First-principles data

| Formula | Space group | Theory | μ_Np [μ_B] | μ_O [μ_B] |
|---|---|---|---|---|
| MgPtNpO6 | P-31c | r²SCAN | 1.05 | -0.05 |